DFT results

| crystal | symmetry | method | result |
|---|---|---|---|
| Cd4SeTeS2 | Amm2 | DFT (PBEsol) | shear modulus (Hill average) 15.42 GPa; Young's modulus (Hill average) 42.18 GPa; highest zone-centre vibration of the computed cell 264.7 cm⁻¹; energy of mixing from Cd4SeTe3 and Cd4SeS3 in the Amm2 structure 20.66 meV/atom; Poisson's ratio (Hill average) 0.367; longitudinal speed of sound in a polycrystal 3.700 km/s |
| monoclinic In2Ga2Se3Te | Pm | rev-vdW-DF2 | shear modulus (Hill average) 15.17 GPa; Young's modulus (Hill average) 37.75 GPa; Poisson's ratio (Hill average) 0.244 |
| hexagonal V4C3Si | P6_3/mmc | GFN1-xTB (tight binding) | shear modulus (Hill average) 68.67 GPa; Young's modulus (Hill average) 180.2 GPa; elastic constant C11 245.6 GPa; elastic constant C12 97.81 GPa; elastic constant C13 125.0 GPa; elastic constant C33 255.7 GPa |
| orthorhombic Ta3NbV6Si6 | Amm2 | PET-MAD-S 1.6 (machine-learned potential) | shear modulus (Hill average) 123.8 GPa; Young's modulus (Hill average) 305.3 GPa; Poisson's ratio (Hill average) 0.233 |
| triclinic Pt6Cu8SnPb | P-1 | SevenNet-l3i5 (machine-learned potential) | shear modulus (Hill average) 35.01 GPa; Young's modulus (Hill average) 97.12 GPa; highest zone-centre vibration of the computed cell 199.8 cm⁻¹; energy of mixing from Pt3Cu4Sn and Pt3Cu4Pb in the C2/m structure 0.924 meV/atom; Poisson's ratio (Hill average) 0.387; longitudinal speed of sound in a polycrystal 3.666 km/s |
| chalcopyrite zinc tin antimonide | - | WC | shear modulus (Hill average) 22.76 GPa; Young's modulus (Hill average) 58.97 GPa; elastic constant C11 68.04 GPa; elastic constant C12 38.45 GPa; elastic constant C13 37.22 GPa; elastic constant C33 70.14 GPa |
| triclinic NiPd7Cu2Ag2 | P1 | MACE-MPA-0 (machine-learned potential) | shear modulus (Hill average) 42.47 GPa; Young's modulus (Hill average) 115.2 GPa; highest zone-centre vibration of the computed cell 198.2 cm⁻¹; energy of mixing from Pd4CuAg and Ni4CuAg in the C2/m structure 1.240 meV/atom; Poisson's ratio (Hill average) 0.356; longitudinal speed of sound in a polycrystal 4.244 km/s |
| rhombohedral Ni3CdO7 | R-3 | PET-OMAD-S (machine-learned potential) | shear modulus (Hill average) 32.07 GPa; Young's modulus (Hill average) 87.25 GPa; elastic constant C11 246.8 GPa; elastic constant C12 80.71 GPa; elastic constant C13 61.41 GPa; elastic constant C33 112.7 GPa |
| tetragonal PdNiCu | I4mm | MACE-MPA-0 (machine-learned potential) | shear modulus (Hill average) 62.83 GPa; Young's modulus (Hill average) 166.0 GPa; elastic constant C11 251.6 GPa; elastic constant C12 74.72 GPa; elastic constant C13 137.0 GPa; elastic constant C33 190.0 GPa |
| orthorhombic Ba2AuAs | Immm | r2SCAN meta-GGA | shear modulus (Hill average) 22.55 GPa; Young's modulus (Hill average) 56.79 GPa; Poisson's ratio (Hill average) 0.259; longitudinal speed of sound in a polycrystal 3.115 km/s; transverse speed of sound in a polycrystal 1.776 km/s; elastic Debye temperature 185.6 K |
| elpasolite dicesium sodium yttrium hexachloride | - | DFT (PBEsol) | shear modulus (Hill average) 11.54 GPa; Young's modulus (Hill average) 29.27 GPa; elastic constant C11 43.27 GPa; elastic constant C12 9.93 GPa; elastic constant C44 8.99 GPa; Poisson's ratio (Hill average) 0.268 |
| monoclinic Be2Mg5ZnS8 | C2 | MACE-MPA-0 (machine-learned potential) | shear modulus (Hill average) 25.51 GPa; Young's modulus (Hill average) 67.31 GPa; highest zone-centre vibration of the computed cell 469.0 cm⁻¹; energy of mixing from BeZn3S4 and BeMg3S4 in the I-42m structure 1.993 meV/atom; Poisson's ratio (Hill average) 0.320; longitudinal speed of sound in a polycrystal 6.384 km/s |